Computed values

- amorphous In-Ga oxide (In:Ga = 3:1), Ga atom (bonded to 4 O; to 5 O without the defect; 3.27 Å from the defect) at an O vacancy holding one H (charge +1; as H on metal; the missing O was bonded to 4 In; nearest metals In at 2.1 Å, In at 2.2 Å, In at 2.3 Å, In at 3.0 Å and Ga at 3.3 Å): DFT-r2SCAN (remark: such values missed their lab check; a learned potential made the glass; the sign means little, as η is near 1) quadrupole coupling C_Q of ⁷¹Ga 14.0 MHz, field-gradient asymmetry η 0.95
- *SiCl2CH3 → *SiClCH3 + *Cl over Co(0001): optB88-vdW//rev-vdW-DF2 (remark: not checked against measurements) reaction energy (each species adsorbed separately) -0.46 eV
- gaseous LaOF, name: fluorooxolanthanum: CCSD(T)//ωB97X-D3(BJ) (remark: not checked against measurements; the ion may have a lower form) adiabatic electron affinity 0.79 eV, anion vertical detachment energy 0.93 eV
- gas-phase dissociation HfPh(OMe)3⁺ (rearranged) → Hf(OMe)3⁺ + Ph: ωB97M-V//ωB97X-D3(BJ) (remark: not checked against measurements) dissociation energy at 0 K 1.98 eV
- HF-assisted Si-O hydrolysis step in aqueous etching of SiO2 (modeled by the Si(OH)3-OSi(OH)3 cluster), plus 3 explicit H2O, etchant conc. 1 M, proceeding associatively: PBE0-D3(BJ)/SMD//B3LYP-D4 (remark: this method missed its lab check; the change with temperature is unreliable) log10 of the Eyring rate per bond in s⁻¹ (80 °C, 1 mol/L of etchant) -1.4
- NH2O⁻ attack on a SiH2(GeH3)-GeH3 cluster representing SiGe with Si–Ge bond rupture in aqueous medium, plus 3 explicit H2O, etchant conc. 1 M, proceeding associatively: ωB97M-V/SMD//B3LYP-D4 (remark: this method missed its lab check; no saddle was found, so a constrained structure stands in for it) Gibbs energy of the first transition state relative to the separated reactants (Si-O forms, 25 °C) 29.4 kJ/mol
- tetragonal (P4mm) BaTiO3(001) sandwiched between short-circuited Al(001) electrodes, 17 cation planes thick, ending in BaO, fcc Al strained to fit the film, abrupt single-domain model: spin-polarized r2SCAN+rVV10 on geometries relaxed without spin (remark: the same calculation in HSE06 missed its lab check; an electrode reconstructed; sensitive to spin; carriers spilled into the film in r2SCAN+rVV10, so barriers and fields reflect a pinned band edge, not the interface; rough, as the potential in the film isn't linear) electron barrier (interface that the polarization points away from) -0.40 eV, electron barrier (interface that the polarization points toward) -0.34 eV, hole barrier (interface that the polarization points away from) 2.58 eV, hole barrier (interface that the polarization points toward) 2.52 eV
- amorphous Al2O3 with 7.2 OH per nm², inhibitor layer of benzoic acid (bound by PhCOOH + OH* → C7H5O2* + H2O), 1.11 nm² cell: ωB97M-V//r2SCAN+rVV10 (remark: r2SCAN+rVV10 missed its lab check on layers' densities and losses; one patch of a glass that a learned potential made; the slab has a lower form) reaction energy per added molecule (from 0 to 0.9 per nm²) -0.97 eV, reaction energy per added molecule (from 0.9 to 1.8 per nm²) -0.98 eV, reaction energy per added molecule (from 1.8 to 2.7 per nm²) -0.64 eV, reaction energy per added molecule (from 2.7 to 3.6 per nm²) -0.47 eV, reaction energy per added molecule (from 3.6 to 4.5 per nm²) -0.85 eV, reaction energy per added molecule (from 4.5 to 5.4 per nm²) 0.80 eV
- bare TiN(100), ethanol adsorbed, 1.16 nm² cell: RPBE//r2SCAN+rVV10 (remark: not checked against measurements) molecular adsorption energy (negative if bound) -0.06 eV
- RuSi (Pm-3m), randomly distributed Ru_Si substitutional defects, 2.8 defects per 100 lattice sites, i.e. 6% of the Si sublattice, static lattice, directionally averaged: PBEsol + Kubo-Greenwood (remark: not checked against measurements; over 15% unsure, as the sampled cells differ) residual resistivity 82.9 μΩ cm, residual resistivity per defect concentration 29 μΩ cm per % of sites
- gaseous VS2, name: vanadium disulfide: PBE0-D3(BJ)//ωB97X-D3(BJ) (remark: not checked against measurements; not a one-electron transition, so may not be a spectrum's first strong band) anion vertical detachment energy 3.00 eV
- reaction SiHI(g) + e⁻ → SiI⁺(g) + H(g) + 2e⁻: ωB97M-V//ωB97X-D3(BJ) (remark: not checked against measurements) thermochemical threshold energy at 0 K 10.18 eV
- Mo at the (10-12)[1-210] symmetric tilt grain boundary in hcp Ru, 1.46 solute atoms per nm²: DFT-PBEsol (remark: the same calculation in r2SCAN missed its lab check) segregation energy from its most stable site in bulk Ru (negative if bound) (most stable site) -0.28 eV
- an SnS-type monolayer of GeSe, at +4% biaxial strain, relaxed from a polar start: DFT (LDA) (remark: not checked against measurements) theoretical band gap 1.2 eV
- amorphous HfO2, one Ar atom, at one cell's bottleneck, in a ring of 4 Hf and 4 O atoms, centred 1.78 Å from the nearest atom of the undisturbed glass, closest contact Ar to O 2.40 Å, at the transition state: r2SCAN+rVV10 (remark: a learned potential made the glass; bonds of the glass change; a lower path may be missing) harmonic wavenumber of the guest with the glass held still (highest mode) 360 cm-1, harmonic wavenumber of the guest with the glass held still (2nd highest mode) 290 cm-1
- wurtzite Al0.67Sc0.33N alloyed with Y at 2.08% of the cation sites, zero stress, one Al31Sc16YN48 SQS supercell, coherent switching path through the planar layered-hexagonal structure: DFT-PBEsol (remark: the same calculation in r2SCAN+rVV10 missed its lab check; real films switch at far lower fields) intrinsic coercive field from the path's steepest slope (forward) 8.9 MV/cm, intrinsic coercive field from the path's steepest slope (backward) 9.3 MV/cm
- C (Fd-3m), Mo interstitial, μ_i = μ_i(pure element) for every species: r2SCAN with HSE06 band edges (remark: a lower state may be missing; not converged with the cell's size; not checked against measurements) formation energy with Fermi level in mid gap 19.39 eV, most stable charge with Fermi level in mid gap 0.00 e
- SiO2 on 3C-SiC(001), C atom (bonded to 4 Si at 1.88 to 1.89 Å; 6.1 Å into the 3C-SiC from the interface) in a stack: HSE06 ΔSCF (remark: atoms' shifts narrowly missed their lab check; one small model of the interface) core-level C 1s binding-energy shift (relative to the mean line inside the 3C-SiC) 0.00 eV
- amorphous In-Ga-Zn oxide (In:Ga:Zn = 1:1:2), O atom (bonded to 1 In, 1 Ga and 2 Zn; 3.82 Å from the defect) at an O vacancy (charge 0; the missing O was bonded to 1 In and 3 Zn; nearest metals In at 1.6 Å, Zn at 1.8 Å, Zn at 2.3 Å, Zn at 2.4 Å and Ga at 3.6 Å): DFT-r2SCAN (remark: not checked against measurements; a learned potential made the glass; with the core hole its sign may differ) initial-state O 1s binding-energy shift (relative to its element's mean in the defect-free film) 0.36 eV, initial-state O 1s binding-energy shift (relative to the same atom without the defect) 0.19 eV
- dimerized Si0.5Ge0.5(100)-(2×1) with all dimer atoms singly capped by fluorine, etch step (*Ge)(*GeF)(*Si)SiF + HF(g) → (*Ge)(*GeF)SiF2 + *SiH (HF breaking the Si-Si back bond), reacting Si initially bonded to F (1.59 Å), Si (2.35 Å), Ge (2.39 Å) and Ge (2.47 Å), breaking the 2.35 Å bond, cell area 1.22 nm²: transition-state theory on HSE06-D3(BJ)//r2SCAN+rVV10 with a ωB97M-V cluster correction (remark: r2SCAN+rVV10 missed its lab check on barriers; one random arrangement of the alloy) log10 of the rate of crossing the barrier in s⁻¹ (from the gas at 1 Torr, per free site, 25 °C) -18.4, log10 of the rate of crossing the barrier in s⁻¹ (from the gas at 1 Torr, per free site, 250 °C) -9.3, log10 of the rate of crossing the barrier in s⁻¹ (from the gas at 1 Torr, per free site, 600 °C) -4.4, log10 of the rate constant of crossing the barrier in s⁻¹ (from the adsorbed state, 25 °C) -16.2, log10 of the rate constant of crossing the barrier in s⁻¹ (from the adsorbed state, 250 °C) -3.9, log10 of the rate constant of crossing the barrier in s⁻¹ (from the adsorbed state, 600 °C) 2.7
- the second intermediate in the aqueous cleavage of the Si-C bond of Si(NH2)3-CH2SiH3 (a cluster model of SiCN) by water, 3 further explicit waters, in pure water, associative path; at this point: adduct: B3LYP-D4/C-PCM Si-C distance (bond to the leaving group) 1.965 Å
- clean NiSi(010) (Pnma setting, b the shortest axis), S atom (in C2H5S; bonded to C, and to 2 Si of the surface) of reacted EtSH (split into C2H5S (on Si) and H (on Si)), θ = 0.89 nm⁻²: r2SCAN on r2SCAN+rVV10 geometries (remark: the thin slab distorts; the surface is metastable, as it has a lower form; other products may be lower) Bader charge of S (ground state) -0.73 e, Bader charge of S (with the core hole, counting its charge) -0.52 e, adsorbate's gain of Bader electrons with the core hole (which overstates the charge transfer) 0.57
- the reaction CH3CHC(CH)CHCHCH* → CHCHCHCCH* + CH3CH* on Si-terminated CoSi2(111): r2SCAN+rVV10//rev-vdW-DF2 (remark: the same calculation in rev-vdW-DF2 missed its lab check) activation barrier from the adsorbed reactant 0.86 eV
- gas-phase ligand exchange between Si(OCH3)4 and Si2H6 to form SiH(OCH3)3 and CH3OSiH2SiH3: PW6B95-D3(BJ)//ωB97X-D3(BJ) (remark: not checked against measurements) activation enthalpy at 298 K (from separated reactants, singlet path) 97.1 kJ/mol
- ScSi(100) (Cmcm), axes: 4.0 × 9.9 × 3.7 Å: r2SCAN+rVV10//rev-vdW-DF2 (remark: not checked against measurements) surface energy 2.1 J/m²
- Fe(CO)(NO) → Fe(CO) + NO (gas phase): CCSD(T)//ωB97X-D3(BJ) (remark: not checked against measurements; some of this molecule's thresholds have a large triples correction; a ground state's spin is unsure) bond dissociation energy at 0 K 2.31 eV
- SiH(SiH3)2–Br + HF reaction in water (Si–Br cleavage, cluster model of Si following a halogen etch), with 3 extra water molecules treated explicitly, 1 mol L⁻¹ etchant, direct pathway involving no adduct: PBE0-D3(BJ)/SMD//B3LYP-D4 (remark: this method missed its lab check; in ωB97M-V/SMD it lies below a neighboring minimum, so is no barrier from that side) Gibbs energy of the transition state relative to the separated reactants (Si-F forms, Si-Br breaks and 2 H transfers, 25 °C) 30.9 kJ/mol
- isolated neutral Ge–Pd diatomic system, collision treated classically, repulsive wall only, lowest state found, as a function of relative translational energy: scalar-relativistic PBE0 (remark: not checked against measurements) momentum-transfer cross section (at 100 eV) 4.35 Å², momentum-transfer cross section (at 300 eV) 2.83 Å², momentum-transfer cross section (at 1000 eV) 1.53 Å², momentum-transfer cross section (at 3000 eV) 0.818 Å²
- CaF2-type NiSi2, N replacing Si: RPBE (remark: not checked against measurements) isotropic principal value of the elastic dipole (positive if it expands the crystal) -6.9 eV
- the gas-phase dissociative ionization e⁻ + SiMe(OEt) → Si(OEt)⁺ + CH3 + 2 e⁻: PBE0-D3(BJ)//ωB97X-D3(BJ) (remark: not checked against measurements) thermochemical threshold energy at 0 K 9.28 eV
- isolated neutral P–Xe diatomic system, lowest electronic state found, positive when Xe carries the partial positive charge: scalar-relativistic r2SCAN dipole moment (0.6 Å apart) 1.14 D, dipole moment (0.7 Å apart) 3.48 D, dipole moment (0.8 Å apart) 3.03 D, dipole moment (0.9 Å apart) 3.42 D, dipole moment (1 Å apart) 2.41 D, dipole moment (1.1 Å apart) 2.00 D
- zinc-blende AlAs (F-43m), vacancy on the Al sublattice, q = -3: DFT-HSE06 (remark: a lower structure may have been missed; this charge state may not be the stable one) distance from the vacant site to As (the 4 nearest As) 2.25 Å